## OsMn2Al3 (P4/mmm)
WC results
magnetic moment: 0.71 μB per atom

## orthorhombic InNi<sub>4</sub> (Immm)
BEEF-vdW results
magnetic moment: 0.27 μB per atom